Simulation summary

## BeAu2O3(OH)F (space group No. 11)
r²SCAN+rVV10 results
calculated direct gap Eg^dir: 1.73 eV

## BaZn3(NH2)3ClF4 (space group No. 1)
HSE06 hybrid DFT results
formation energy from the elements: -1.38 eV atom⁻¹

## LiY3Zn4 (space group No. 229)
r2SCAN meta-GGA results
atomic volume: 21.5 Å^3/atom

## NaY2S3 (space group No. 71)
r2SCAN meta-GGA results
net magnetization: 0.00 μB per atom

## Be2(BO3)F (space group No. 167)
r2SCAN meta-GGA results
calculated energy gap: 6.87 eV

## Na2Ti4O9 (space group No. 12)
DFT (PBEsol) results
formation energy from the elements: -2.88 eV atom⁻¹

## Hg5Ga16Ge3As24 (space group No. 25), (011)-oriented surface
r2SCAN meta-GGA results
γ_surf: 0.74 J/m^2

## Sr6MgCu22 (space group No. 225)
r2SCAN meta-GGA results
formation energy from the elements: 0.00 eV atom⁻¹

## Ni7PdSi8 (space group No. 2), (-111)-oriented surface
the study of adsorption in BEEF-vdW (on RPBE's structures) results
BEEF-vdW ensemble uncertainty in the H adsorption energy: 0.10 eV
BEEF-vdW ensemble uncertainty in the S adsorption energy: 0.13 eV
σ_BEEF-vdW(ΔE_ads(H) − ΔE_ads(S)): 0.18 eV

## Ba4HfO6 (space group R-3c)
HSE06 hybrid DFT results
calculated direct gap Eg^dir: 4.51 eV
calculated band gap including spin-orbit coupling: 4.50 eV

## HfZr2Ge (space group No. 86), (110)-oriented surface
DFT (PBEsol) results
γ_surf: 1.86 J/m^2

## BiSb3O4(AsO4)4 (space group No. 1)
r²SCAN+D4 results
bulk modulus B: 60 GPa

## Sc6Hf4C8Sb (space group No. 10)
r2SCAN meta-GGA results
bulk modulus B: 123 GPa

## Chevrel-phase PuMo6Se8 (space group No. 148)
r2SCAN meta-GGA results
atomic volume: 20.8 Å^3/atom

## TlTi4V2O4N4 (space group P21/m), no spin
r2SCAN meta-GGA results
atomic volume: 11.6 Å^3/atom

## TiGe2F8 (space group P21/c), (101) surface
r²SCAN+rVV10 results
ionization energy: 7.40 eV

## Rb2Zn3S4 (space group No. 72)
r²SCAN+rVV10 results
formation energy from the elements: -1.16 eV atom⁻¹

## Al4HfCSe6 (space group No. 216), (110)-oriented surface
r2SCAN meta-GGA results
ionization energy: 5.97 eV

## Hf3AlN (space group No. 63), (010)-oriented surface
r2SCAN meta-GGA results
E_vac − EF: 4.76 eV

## LaScGe (space group No. 139)
DFT (PBEsol) results
theoretical density: 5.72 g/cm3
E_compound − E_competing phases: 9 meV per atom
density of states at the Fermi level: 1.35 per eV per atom

## FeIrSi (space group No. 62)
r2SCAN meta-GGA results
theoretical density: 11.20 g/cm3
E_compound − E_competing phases: 72 meV per atom
atomisation energy per atom: 5.92 eV atom⁻¹
density of states at the Fermi level: 0.15 per eV per atom

## ordered Ga0.5Al0.5Sb0.5As0.5 (space group No. 160)
r²SCAN+rVV10 results
formation energy from the elements: -0.30 eV atom⁻¹

## ordered In0.5Ga0.5N (space group No. 21)
the study of doping limits (r²SCAN, against HSE06's band edges) results
p-type pinning energy relative to the VBM: 0.34 eV

## K2NiF4-type Sr2CrO4
r²SCAN+U results
theoretical density: 5.29 g/cm3
E_compound − E_competing phases: 8 meV per atom